{"compound": "Fe6Be6Al", "space_group": "R-3m", "method": "r²SCAN", "shear modulus [GPa]": 109, "Young's modulus [GPa]": 261}
{"compound": "orthorhombic Al2FeMg", "space_group": "Cmcm", "method": "r²SCAN", "shear modulus [GPa]": 38, "Young's modulus [GPa]": 97}
{"compound": "rhombohedral As2BaGe2In2", "space_group": "R-3m", "method": "r²SCAN", "shear modulus [GPa]": 35, "Young's modulus [GPa]": 86}
{"compound": "TaNb4Ni4P4", "space_group": "I4/m", "method": "r²SCAN", "shear modulus [GPa]": 122, "Young's modulus [GPa]": 310}
{"compound": "NiPd4Au6", "space_group": "C2/m", "method": "PBEsol", "shear modulus [GPa]": 49, "Young's modulus [GPa]": 136}
{"compound": "rhombohedral GaO3V", "space_group": "R3c", "method": "r2SCAN+U", "shear modulus [GPa]": 64, "Young's modulus [GPa]": 175}
{"compound": "cubic Cr4CH3", "space_group": "Pm-3m", "method": "r²SCAN", "shear modulus [GPa]": 148, "Young's modulus [GPa]": 352}
{"compound": "tetragonal KMo2NaO6", "space_group": "P4/mmm", "method": "r²SCAN", "shear modulus [GPa]": 118, "Young's modulus [GPa]": 298}